r2SCAN+U shifted to the HSE06 gap gives Sr₆MgW₄O₁₈ [#1] an index of refraction at 589 nm along a principal axis tilted 37° from a of 2.10, a refractive index at 589 nm in a direction 40° from the b axis of 2.11 and a principal index of refraction at λ = 589 nm with vibration direction 37° from c of 2.41. r²SCAN gives CaMgPt₂Ge₂ [#164] an electronic DOS at the Fermi energy of 0.37 per eV per atom. r2SCAN+rVV10 predicts that ordered Zr₂Te₂.₅Se₀.₅ [#12] has an interband ε2 at 3 eV of 7.8 and an interband ε2 at 5 eV of 8.3. r2SCAN+rVV10 predicts that Tl₆SI₄ [#128] has a shear modulus of 10.6 GPa, a Young modulus of 26.0 GPa, a Poisson's ratio (μ) of 0.22, a crystal density of 7.31 g/cc, a hydrostatic bulk modulus of 15.7 GPa and a universal elastic anisotropy index of 0.08. r²SCAN predicts that SrCa2Sn9 [P4/mmm] has a formation energy of -0.36 eV per atom. r2SCAN+U gives Ba₂CaCoV₂F₁₄ [#15] a K/μ of 2.22, a longitudinal acoustic velocity of 4.88 km s⁻¹, a speed of sound (transverse waves) of 2.59 km s⁻¹, an average speed of sound of 2.90 km s⁻¹, a Debye characteristic temperature of 361 K and a lower limit of lattice thermal conductivity of 0.98 W/m-K. r²SCAN gives titanium(II) sulfide [#187] a reflection dip wavelength λ_dip of 400 nm and a minimum reflectance of the dip of 39 %. r2SCAN+rVV10 gives La₃PtSb [#62] a DOS at the Fermi level (SOC included) of 0.69 per eV per atom. r²SCAN predicts that PbYCuO₃ [#63] has an energy separation ΔE to the next valence band of 0.00 eV. r2SCAN+rVV10 predicts that GaSiTe3 [C2/m] has a formation energy of -0.14 eV per atom. r²SCAN gives ordered Mg₀.₅Zn₀.₅Ag₃ [#187] an average volume of magnesium atoms by Bader partitioning of 6.0 Å3, an average volume of silver atoms by Bader partitioning of 19.2 Å3 and an average volume of zinc atoms by Bader partitioning of 14.0 Å3. r2SCAN+rVV10 gives EuGdAuTe₃ [#11] a formation energy of -1.35 eV per atom. r2SCAN+rVV10 predicts that C₂₀S₂F₁₄ [#12] has a formation energy of -0.77 eV per atom. r²SCAN gives Na₂SnS₂F₂ [#12] an electron effective mass for density of states calculations of 2.5 mₑ, a Nc at 300 K of 9.8e+19 per cm³, an energy separation between the two lowest conduction bands of 3.28 eV, a mh* of 0.70 mₑ, a valence-band density-of-states effective mass of 2.2 mₑ and a valence-band effective DOS at 300 K of 8.2e+19 per cm³. r²SCAN predicts that tungsten dinitride [#181] has an electron effective mass for density of states calculations of 0.30 mₑ, a Nc at 300 K of 4.2e+18 per cm³, an energy separation between the two lowest conduction bands of 1.27 eV, a mh* of 0.89 mₑ, a valence-band density-of-states effective mass of 2.0 mₑ and a valence-band effective DOS at 300 K of 6.8e+19 per cm³. r2SCAN+rVV10 gives ordered InSb₀.₅As₀.₅ [#115] an αs (opaque sample) of 62 %, a T_vis of a 10 nm film of 36 %, an energy width ΔE of the hyperbolic window of 0.00 eV and an interband ε2 averaged over 800–2500 nm of 3.3. HSE predicts that CuPdO₂ [#53] has a computed band-gap energy of 2.92 eV. r2SCAN+rVV10 gives Sr₂Cu [#12] (remark: metallic, and in good metals electrons carry most of the heat) a K/μ of 1.62, a longitudinal acoustic velocity of 2.96 km s⁻¹, a speed of sound (transverse waves) of 1.72 km s⁻¹, an average speed of sound of 1.91 km s⁻¹, a Debye characteristic temperature of 170 K and a lower limit of lattice thermal conductivity of 0.32 W/m-K. r2SCAN+rVV10 predicts that RbK5Cl6 [C2/m] has a 4p orbital population per Rb atom (occupied states) of 6.0, a centroid of the occupied Rb 4p PDOS (E_VBM = 0) of -8.07 eV, a 3p orbital population per K atom (occupied states) of 6.0, a centroid of the occupied K 3p PDOS (E_VBM = 0) of -10.83 eV, a 3p orbital population per Cl atom (occupied states) of 5.8 and a centroid of the occupied Cl 3p PDOS (E_VBM = 0) of -0.42 eV. r2SCAN+U gives iron tetrapolyvanadate [#14] an average volume of iron atoms by Bader partitioning of 7.5 Å3, an average volume of vanadium atoms by Bader partitioning of 7.7 Å3 and an average volume of oxygen atoms by Bader partitioning of 16.5 Å3. r2SCAN+U+rVV10 gives Cs₆ZnCoO₅ [#8] an average volume of cesium atoms by Bader partitioning of 33.9 Å3, an average volume of zinc atoms by Bader partitioning of 15.2 Å3, an average volume of cobalt atoms by Bader partitioning of 16.7 Å3 and an average volume of oxygen atoms by Bader partitioning of 17.6 Å3. r²SCAN gives Ti8PdSn2 [C2/m] an avg. Bader charge (Ti) of 0.58 e, an avg. Bader charge (Pd) of -1.66 e and an avg. Bader charge (Sn) of -1.51 e. r²SCAN gives AcMg₂Pt [#63] an avg. Bader charge (Ac) of 1.29 e, an avg. Bader charge (Mg) of 1.05 e and an avg. Bader charge (Pt) of -3.39 e. r²SCAN predicts that WMoRuRh [Pmmm] has a volume-specific absorption cross-section σ_abs/V of a small sphere in H₂O (400–700 nm) of 8.1 μm²/μm³ and a volume-specific absorption cross-section σ_abs/V of a small sphere in H₂O (700–1350 nm) of 3.6 μm²/μm³.